First-principles data

formula; system; theory; remark; mean bond length ⟨r⟩ of the stretching bonds [Å]
(-111) facet of monoclinic HfO2 hydroxylated to 2.3 terminal and 2.3 bridging OH sites per nm²; band of the C-C stretch of CH3 bonded to C (one mode per cell) at the reacting site after the step O-H* + ZnEt2 → O-ZnEt* + C2H6, slab model with a cell area of 1.3 nm²; rev-vdW-DF2; the product may have lower forms; 1.538